Simulation summary

Ru substituting for V in ZrV2O7 (Pa-3) (1 in 8) was studied in DD-PBE0 (remark: doubtful), where its calculated widest DOS gap near the Fermi level E_F equals 2.031 eV and its calculated energy of the lowest unoccupied state relative to the highest occupied state equals 2.031 eV. In experiments on undoped ZrV2O7 (Pa-3), the optical gap is 2.05 eV (ceramic, 298 K, UV-vis absorption).
Within r²SCAN, a neutral Ru vacancy in Ba3Ru2BiO9 (P-3m1) (30-atom cell) is found to have an average displacement of first-nearest-neighbor atoms away from the defect site of 0.247 Å and a maximum host-atom displacement of 0.325 Å.
Within r²SCAN+D3(BJ), the (010) surface of Zr2Ru3PdSi3 (#38) (thickness t = 10.9 Å) is found to have a calculated E_gap of 0.00 eV.
Within LDA, the (110) surface of ZrAg5 (P4/mmm) (4.1 Å film) is found to have a WF of 4.17 eV.
The (100) surface of Rh7Al3 (C2/m) (12.8 Å film) was studied in r²SCAN-L (remark: doubtful: it includes the strain energy of another functional's geometry), where its surface energy per unit area equals 2.11 J m⁻².
ordered CsCl0.75Br0.25 (#139) was studied in HSE, where its lattice parameter a equals 7.126 Å, its unit-cell edge length c equals 14.23 Å, its volumetric mass density equals 3.299 g/cc, its ⟨d_NN⟩ equals 3.525 Å and its shortest nearest-neighbor distance equals 3.468 Å.
Bi_S (site 2 of 3) in La3CuGeS7 (#173) (1-in-14 replacement) was studied in SevenNet-0 (machine-learned potential), where its ΔE_sub equals 3.36 eV.
Within r²SCAN, V_Ta^{0} in TaNb6 (#139) (35-atom cell, Ta-rich growth conditions) is found to have an E_form of 2.86 eV.
Y6ZnGeN8 (#111) was studied in DD-PBE0, where its calculated widest DOS gap near the Fermi level E_F equals 1.498 eV and its calculated energy of the lowest unoccupied state relative to the highest occupied state equals 1.498 eV.
In_Al in A15 Mo3Al (#223) (6.25% In substitution) was studied in r²SCAN, where its electronic density of states near the Fermi level (within about 0.4 eV) equals 0.439 states/eV per atom.
Within r²SCAN, orthorhombic terbium cobaltite is found to have an electronic density of states near the Fermi level (within about 0.4 eV) of 0.400 states/eV per atom, a spin polarization ratio near the Fermi energy of -41.93 % and a maximum site-projected spin moment of 5.953 Bohr magnetons.
Within r²SCAN, InGa3Te2Se2 (#8) is found to have a calculated E_gap of 0.66 eV.
Within TM, Hf_Nb in TiNbSn4 (#140) (1-in-4 replacement) is found to have an electronic density of states near the Fermi level (within about 0.4 eV) of 0.716 states/eV per atom.
Within revTPSS, the (11-20) surface of Pb4SnSSe4 (#160) (thickness t = 6.4 Å) is found to have an electron affinity of 3.82 eV.
Within HSE, Ca_i^{0} in Cs4CaF5 (#87) (30-atom cell, chemical potentials of the pure elements) (remark: doubtful: it includes the strain energy of another functional's geometry) is found to have an E_form of 2.48 eV.
The (100) surface of CrAu8Ag2 (P-1) (9.8 Å film) was studied in GGA-PBEsol (remark: not the ground state), where its magnetic moment per atom equals 0.36 μB/atom.
V_Y^{0} in LiYS2 (#141) (32 atoms/cell) was studied in HSE, where its calculated widest DOS gap near the Fermi level E_F equals 2.129 eV, its calculated energy of the lowest unoccupied state relative to the highest occupied state equals 0.000 eV and its maximum site-projected spin moment equals 0.617 Bohr magnetons.
TiSi6C7 (#44) was studied in GGA-PBEsol, where its formation energy equals -0.20 eV/atom.
V_F^{0} (site 5 of 6) in NaCuZr2F11 (#2) (30-atom cell, chemical potentials of the pure elements) was studied in r²SCAN+rVV10 (remark: doubtful: it includes the strain energy of another functional's geometry), where its E_form equals 4.92 eV.
The (010) surface of MgPd6Zn5 (Cmmm) (18.4 Å film) was studied in HSE, where its WF equals 4.20 eV.
MgCdZnSe3 (#156) was studied in PET-OMAD-S (machine-learned potential), where its formation energy equals -0.80 eV/atom.
Within GGA-PBEsol, the (11-20) surface of ScSe (scandium monoselenide) (#194) (thickness t = 3.7 Å) is found to have a ⟨d_NN⟩ of 2.615 Å, a height difference between the highest and lowest nuclei in the film of 2.458 Å and a shortest nearest-neighbor distance of 2.615 Å.
Within PET-OMat-S (machine-learned potential), the (101) surface of Ta3B2 (#127) (thickness t = 5.8 Å) is found to have a surface energy per unit area of 3.47 J m⁻².
Within GGA-PBEsol, the (010) surface of CaBiO2Cl (#11) (thickness t = 6.1 Å) is found to have a calculated E_gap of 3.16 eV.